1. BaLaCu4 [P6/mmm]: DFT (r2SCAN) elastic shear modulus 16 GPa, elastic modulus (E) 44 GPa
2. CaLa2Pt3As3 (calcium lanthanum platinum arsenide) [R-3c, no. 167], neutral La vacancy: DFT (r2SCAN) change in net spin moment caused by a single vacancy 0.00 Bohr magnetons
3. YV6S8 (yttrium vanadium sulfide) [P2/m, no. 10]: DFT (r2SCAN) atomic volume 18 Å^3/atom
4. CsAsSe2 [P21/c, no. 14]: DFT (r2SCAN) calculated density 4.40 g/cm^3, E_compound − E_competing phases 13 meV atom⁻¹, cohesive energy (E_coh) 2.90 eV atom⁻¹
5. PbSiC2 [Pna21, no. 33]: DFT (r2SCAN) heat of formation 0.6 eV atom⁻¹
6. TaNi [Pmma]: DFT (r2SCAN) (remark: the magnetic order is undecided) largest site-resolved magnetic moment 0.19 Bohr magnetons, spontaneous magnetization 0.16 T, unsigned degree of spin polarisation at E_F 2 %, energy gain of the FM state over the most stable alternative spin configuration 0.0 meV per magnetic atom
7. CaBe2N2 (calcium beryllium nitride) [I4/mcm, no. 140]: hybrid DFT (HSE06) theoretical smallest valence-to-conduction band separation at the same k-point 3.79 eV
8. ZnBe3Se4 [Pm]: r²SCAN+rVV10 net magnetization 0.0 Bohr magnetons per atom
9. Mo3Sb (molybdenum antimonide) [P4/nmm, no. 129]: DFT (r2SCAN) K_0 99 GPa
10. RbTl3Ca8CoTa9NbSbO39 [P1]: DFT (r2SCAN) heat of formation -2.9 eV atom⁻¹
11. Pb3Ti2O7 (lead titanium oxide) [Pmm2, no. 25]: r²SCAN+rVV10 K_0 67 GPa
12. Nb5V7O30 (niobium vanadium oxide) [P2, no. 3], (010) slab, against: Si: r²SCAN+rVV10 ionization potential (semilocal DFT) 8.93 eV, electron affinity at the semilocal level 7.06 eV
13. CaLaNi4Si4 (calcium lanthanum nickel silicide) [Cmmm, no. 65]: DFT (r2SCAN) atomic volume 16 Å^3/atom
14. TaW8 [I4/mmm]: revTPSS heat of formation 0.0 eV atom⁻¹
15. BiCu2BS4 [I-4]: hybrid DFT (HSE06) heat of formation -0.3 eV atom⁻¹
16. BaMn3O4 (barium manganese oxide) [Cccm, no. 66]: DFT (r2SCAN) atomic volume 15 Å^3/atom